- CaCu5-type YFe5 in P6/mmm: r2SCAN mean atoms-in-molecules (AIM) charge on Y 1.67 e, mean atoms-in-molecules (AIM) charge on Fe -0.33 e
- SbSc6Se3Si2 in C2/m, no. 12: r2SCAN mean atoms-in-molecules (AIM) charge on Sc 1.61 e, mean atoms-in-molecules (AIM) charge on Si -1.92 e, mean atoms-in-molecules (AIM) charge on Sb -1.57 e, mean atoms-in-molecules (AIM) charge on Se -1.42 e
- Sr2Pt4AuAs3 (strontium platinum gold arsenide) in P-4m2, no. 115: r2SCAN mean atoms-in-molecules (AIM) charge on Sr 1.46 e, mean atoms-in-molecules (AIM) charge on Pt -0.64 e, mean atoms-in-molecules (AIM) charge on Au -0.34 e, mean atoms-in-molecules (AIM) charge on As -0.01 e
- Ca-Au-Al compound CaAuAl in Pnma, no. 62: r2SCAN mean atoms-in-molecules (AIM) charge on Ca 1.38 e, mean atoms-in-molecules (AIM) charge on Au -2.56 e, mean atoms-in-molecules (AIM) charge on Al 1.18 e